Simulation summary

According to WC, ordered GeZr0.5Ti0.5O3 (I4mm) has a hole effective mass (harmonic mean over directions) of 0.614 m₀. At the GGA-PBE level, KSbS2 (C2/c) shows a hole effective mass (harmonic mean over directions) of 0.974 m₀. At the LDA level, BeZnS2 (R3m) (+1% biaxial strain parallel to (0001)) shows a hole effective mass (harmonic mean over directions) of 0.465 m₀. At the r²SCAN level, ordered InP0.5As0.25Sb0.25 (C2) (remark: doubtful: the gap is so narrow that the bands may be inverted) shows a hole effective mass (harmonic mean over directions) of 0.060 m₀. According to r²SCAN, sillimanite (Al2SiO5) (Pnma) (+0.8% biaxial strain parallel to (100)) has a hole effective mass (harmonic mean over directions) of 2.462 m₀, a strain energy E_s of 1.240 meV atom⁻¹ and an average in-plane stress (tensile positive) of 2.640 GPa. According to RPBE, Rb2Se3 (Cmc21) (-2.25% uniaxial strain along [010]) (remark: doubtful) has a hole effective mass (harmonic mean over directions) of 1.377 m₀. According to GGA-PBEsol, CsRbGe2Cl6 (Pm) (remark: doubtful) has a hole effective mass (harmonic mean over directions) of 2.133 m₀. According to optB88-vdW, tantalum pentoxide (Ta2O5) (Pmm2) (uniaxially strained by -1.5% along [010]) has a hole effective mass (harmonic mean over directions) of 1.811 m₀.